gaseous quintet RuH2(NH2)2(PF3)3 was studied in ωB97X-D3(BJ) (remark: a species has a lower, rearranged form; a species is a high-lying quintet, not what would really form), where its dipole moment equals 2.82 D.

gaseous NiMe2(tmeda) (name: dimethyl(tetramethylethylenediamine)nickel) was studied in ωB97M-V without VV10//ωB97X-D3(BJ), where its dipole moment equals 6.92 D.

Within ωB97X-D3(BJ), gaseous Rh(PH2)Cl2 is found to have a dipole moment of 2.68 D.

gaseous SnF2 was studied in ωB97X-D3(BJ), where its dipole moment equals 3.76 D.